Computed values

r2SCAN predicts that fcc Ir(111) roughened by a two-layer-high mound of about one monolayer of its own atoms (cell cross-section parallel to the surface: 102 Å²) (remark: not checked against measurements) has a fraction of reflected electrons with conserved in-plane wavevector of 0.14 and a fraction of electrons undergoing interband reflection of 0.53.

HISS predicts that an O vacancy near the interface of SiO2 on Si(001) (1.5 Å into the amorphous SiO2 from interface 2, at a site bonded to 2 Si, Fermi level at the VBM of Si, against O2 molecules) (remark: one site in one model; not checked against measurements) has a formation energy (q = 0) of 5.62 eV.

PBE0-D3(BJ)/SMD//B3LYP-D4 with no outer waters gives the ligand substitution reaction [Ga(C3H4N2)(H2O)5]³⁺ + C3H4N2 → [Ga(C3H4N2)2(H2O)4]³⁺ + H2O in water (ligand, in any protonation state: imidazole) (remark: the same calculation in ωB97M-V/SMD missed its lab check; the method's mean absolute error on like measurements is 8.8 log units) a lg K for complex formation at 25 °C of 5.8.

rev-vdW-DF2 predicts that the reaction SiH2Cl2* → SiHCl2* + H* on Si-terminated HfSi(210) (axes b < c < a) (remark: this method missed its lab check; it probably has a faster way to split) has a barrier height from the adsorbed reactant to the transition state of 0.20 eV and a transition-state energy relative to the gas-phase reactant of -1.54 eV.

PBE0-D3(BJ)//ωB97X-D3(BJ) predicts that the gas-phase dissociative ionization e⁻ + TaHF4 → TaF4 + H⁺ + 2 e⁻ (remark: not checked against measurements) has a thermochemical threshold at 0 K of 16.45 eV.

PBE0-D3(BJ)//ωB97X-D3(BJ) predicts that the gas-phase ion-pair dissociation e⁻ + SiFBrI2 → SiBrI2⁺ + F⁻ + e⁻ (remark: not checked against measurements) has a thermochemical threshold at 0 K of 10.14 eV.

r2SCAN+rVV10 predicts that a restructured surface of fluorine-containing amorphous SiO2 following uptake of 0.7 HF per nm² (1.45 nm² slab cell) (remark: a rebuilt layer, which a real surface needn't reach; one patch of a glass that a learned potential made) has a highest occupied energy level in the top half of the slab with respect to vacuum of -8.92 eV and a lowest unoccupied eigenvalue of the upper half of the slab, aligned to the vacuum level of -2.22 eV.

RPBE//rev-vdW-DF2 predicts that the reaction RhCp(CO)2* + H* → Rh(CO)2* + CpH* on Si-terminated MnP-type RhSi(011) (axes b < a < c) (remark: this method puts whole depositions too far uphill) has an energy change of the surface reaction, each species adsorbed on its own of -1.25 eV.

r2SCAN gives polar orthorhombic (Pca21) ZrO2 (stress-free, single domain, axis 1 the long one and 3 along the polarization as counted from fluorite) (remark: not checked against measurements) an elastic stiffness coefficient c11 (Voigt notation) of 357 GPa, an elastic stiffness coefficient c22 (Voigt notation) of 388 GPa, an elastic stiffness coefficient c33 (Voigt notation) of 381 GPa, an elastic stiffness coefficient c23 (Voigt notation) of 126 GPa, an elastic stiffness coefficient c13 (Voigt notation) of 103 GPa and an elastic stiffness coefficient c12 (Voigt notation) of 137 GPa.

rev-vdW-DF2//r2SCAN+rVV10 predicts that the reaction Hf* + 4 F* + 4 HCl(g) → Hf vacancy + HfCl4(g) + 4 HF(g) at a top Hf atom (originally bonded to 6 F) on HfOF2 (amorphous) (1.39 nm² slab cell) (remark: r2SCAN+rVV10 missed its lab check on which materials etch; one site of one small amorphous model) has an overall reaction energy per atom removed of 3.09 eV.

RPBE//r2SCAN+rVV10 gives the reaction MgCl2(PMe3)* + PMe3(g) → MgCl2(PMe3)2* at a top Mg atom (originally bonded to 5 O) on MgO (100) surface, no adsorbates (1.41 nm² slab cell) (remark: not checked against measurements; a state may be metastable) a reaction energy of ligand uptake of 0.32 eV.

r2SCAN + SOC + Boltzmann transport with a constant mean free path predicts that Lu2NiSn6 in Cmmm (r²SCAN geometry, a < c < b setting) (remark: the same calculation in r2SCAN missed its lab check; a component's sign depends on the scattering that is assumed; so anisotropic that a polycrystal's value can lie far from the mean) has a 295 K ordinary Hall coeff. (low field, B along a, − for electrons, + for holes) of 6.09 ×10⁻¹⁰ m³/C, an initial slope dρ_H/dB of the ordinary Hall resistivity for B ∥ b at 295 K (negative if electron-like) of 1.88 ×10⁻¹⁰ m³/C, an initial slope dρ_H/dB of the ordinary Hall resistivity at 295 K for B ∥ c (negative if electron-like) of 4.02 ×10⁻¹⁰ m³/C and an ordinary R_H at 295 K (low-field limit, directional average, negative if electron-like) of 4.00 ×10⁻¹⁰ m³/C.